First-principles data

crystal	space group	system	theory	result
α-AgAlO$_2$	-	Ta$_{Ag}$ center, substitution level 1/7	r2SCAN+rVV10	net spin moment of the cell 2 μB
Ta3Nb4	I4/mmm	W substituting for Ta (site 1 of 2), 1 in 15	r2SCAN	density of states within about 0.4 eV of the Fermi level 1.303 states/eV per atom